Calculated properties

Within AM05, Ga₆Sb₄AsP (Cm, monoclinic) (remark: doubtful: it includes the strain energy of another functional's geometry) is found to have an energy of mixing from Ga3Sb2As and Ga3Sb2P in the Imm2 structure of 0.611 meV/atom.